Within r2SCAN+rVV10//rev-vdW-DF2, O/C49-TiSi2(021) (atomic adlayer, Si-terminated substrate, a < c < b) (1.36 nm² cell) (remark: not checked against measurements; lies above a mixture of thinner and denser layers in rev-vdW-DF2) is found to have an integral formation energy per adsorbate at 5.9 nm⁻², referred to gaseous O2 of -3.79 eV and an integral formation energy per adsorbate at 7.4 nm⁻², referred to gaseous O2 of -3.74 eV.